Simulation summary

a ferroelectric Pca2_1 Hf0.5Zr0.5O2(001) film sandwiched between W(110) electrodes under short-circuit conditions (8 cation planes thick, ordered alloy, bcc W strained to fit the film, single domain, polarization counted from cubic fluorite, with Si in place of all the outermost cations at its top interface, at the bottom electrode) was studied in r2SCAN+rVV10 (remark: this method missed its lab check; an interface reacted; includes any change in the interface's bonding), where its change in the interfacial barrier E_C − E_F on ferroelectric switching (P away from minus toward the electrode) equals -0.50 eV, its Φ_n(P away from electrode) − Φ_n(P toward electrode), scaled to a thick film equals -0.50 eV and its effective interfacial screening length equals -0.040 Å.